First-principles data

Compound, Case, Functional, Remark, Result
"MgZnO2 (Pmc21) with Si replacing 12.5% of the Zn atoms, i.e. 2.6×10²¹ Si atoms per cm³", "ordered alloy, periodic neutral dopants, undoped r2SCAN lattice parameters, site sym. m, w/o SOC", HSE06 on r2SCAN geometries, not checked against measurements; the host is distorted throughout the cell, "band velocity relative to the undoped band's (corrected for the array's band folding, conduction band, at the level that one electron per dopant would reach) 0.76; spectral weight kept by the unfolded band (conduction band, at the level that one electron per dopant would reach) 64 %; share of the band on Si (conduction band, at the level that one electron per dopant would reach) 2.8 %; share of the band on the replaced atom before doping (conduction band, at the level that one electron per dopant would reach) 3.9 %"
the gas-phase ligand exchange RhHCl2 + SiH4 → RhH2Cl + SiH3Cl, -, ωB97M-V//ωB97X-D3(BJ), -, "Eckart tunneling factor at the highest transition state (100 °C, triplet path) 1.1; Eckart tunneling factor at the highest transition state (200 °C, triplet path) 1; Eckart tunneling factor at the highest transition state (300 °C, triplet path) 1; Eckart tunneling factor at the highest transition state (400 °C, triplet path) 1"
interstitial H near the interface of SiO2 on Ge(001), "7.2 Å into the Ge from interface 2, bonded to 2 Ge at charge +1, bonded to 1 Ge at charge -1", hybrid DFT (HSE06), one site in one model; a metastable level; this method missed its lab check, transition level above valence band of amorphous SiO2 (0/-1) 4.01 eV; transition level below conduction band of amorphous SiO2 (0/-1) 3.46 eV
Mo_3 cluster on the clean m-ZrO2(-111) surface, lowest in energy among the flat-lying isomers, r2SCAN+rVV10, the flat form isn't level, shortest Mo-Mo distance within the cluster 2.16 Å; shortest distance to a surface O atom 2.07 Å; net Bader charge on the cluster 0.68 e; net Hirshfeld spin moment on the cluster 0.1 μB; adhesion energy against the free cluster frozen in this shape (positive if bound) 5.25 eV